Computed values

According to PBEsol ΔSCF on r2SCAN+rVV10 geometries, a surface N atom (bonded to 3 H and Hf; 1.0 Å above the adsorbate-free surface's top heavy atom) beside reacted H2O (split into OH (on Hf) and H (on N)) on amino-functionalized (001) facet of monoclinic-phase HfO2, carrying 3.8 NH2 bridges and 3.8 OH bridges per nm² (adsorbed at a surface density of 0.95 × 10¹⁴ per cm²) (remark: its lab check passed, but had no case like this; the surface is metastable, as it has a lower form; other products may be lower) has an E_B(N 1s) (adsorbate-free surface E_vac = 0, calibrated to one experimental line) of 405.00 eV.